Calculated properties

formula & space group & method & result \\
\hline
Rb6HCl2F3 & C2/m, No. 12 & r²SCAN+rVV10 & average volume of rubidium atoms by Bader partitioning 27.8 Å3; average volume of hydrogen atoms by Bader partitioning 22.9 Å3; average volume of chlorine atoms by Bader partitioning 36.1 Å3; average volume of fluorine atoms by Bader partitioning 19.2 Å3 \\
CaFe2Ga2C & P4/mmm, No. 123 & r2SCAN meta-GGA & average volume of calcium atoms by Bader partitioning 12.9 Å3; average volume of iron atoms by Bader partitioning 11.8 Å3; average volume of gallium atoms by Bader partitioning 18.8 Å3; average volume of carbon atoms by Bader partitioning 11.8 Å3 \\
C13H12S2 & P21212, No. 18 & r²SCAN+rVV10 & C 2p PDOS per atom integrated over occupied states 3.1; H 1s PDOS per atom integrated over occupied states 0.7; barycentre of the filled part of the H 1s band referenced to the valence band edge Ev -6.15 eV; S 3p PDOS per atom integrated over occupied states 4.1; barycentre of the filled part of the S 3p band referenced to the valence band edge Ev -3.15 eV \\
SrLaY2Fe & P4/mmm, No. 123 & r2SCAN meta-GGA & cell volume per atom 34.1 Å³/atom \\